compound & symmetry & case & theory & conduction band minimum below the vacuum level [eV] & expt. \\
\hline
BN & Fmm2 & isolated sheet, 3 ML & HSE06@PBE & 1.42 & BN (cubic, F-43m): electron affinity = -0.3 eV \\
Sc2GeHfO7(0 1 0) surface & Cm & film thickness 4.4 Å & DFT (PBEsol) & 2.43 & - \\
ordered WSe0.5Te1.5 & C2/m & isolated sheet, 2 ML & DFT (PBEsol) & 3.83 & - \\
ordered Ga0.5Al0.5As(0 1 0) surface & Pmc21 & film thickness 20.8 Å & DFT (PBE) & 3.70 & - \\